Simulation summary

Formula & Space group & Case & Functional & Remark & Substitution energy E_sub [eV] \\
\hline
L12 NbRu3 & - & Cr on the Nb site, sublattice concentration 1/8 & r2SCAN meta-GGA & doubtful & 1.41 \\
rocksalt niobium(IV) carbide & Fm-3m, cubic & Cr on the Nb site, sublattice concentration 1/16 & r2SCAN meta-GGA & doubtful & 1.88 \\
Ti2Nb4Co7 & R3m, rhombohedral & Hf on the Ti site (15-fold site), sublattice concentration 1/8 & PET-OMat-S (machine-learned potential) & - & -0.01 \\
diiron silicide & P-3m1, trigonal & Ru on the Fe site (next to 8 Fe), sublattice concentration 1/24 & r2SCAN meta-GGA & doubtful & 1.09 \\
Nb2In & I4/mmm, tetragonal & Ta on the Nb site, sublattice concentration 1/18 & r2SCAN+rVV10 & - & 0.18 \\
Ba2Mg4In3Ga & C222, orthorhombic & Au on the In site (4-fold site), sublattice concentration 1/9 & MS-PBEl & doubtful: it includes the strain energy of another functional's geometry & -0.89 \\
AgBiCr2O8 & I-4, tetragonal & W on the Cr site (site 1 of 2), sublattice concentration 1/8 & r2SCAN+rVV10 & - & -1.94 \\
Rb2LiAlF6 & P-3m1, trigonal & In on the Al site, sublattice concentration 1/6 & DFT (PBEsol) & - & 4.90 \\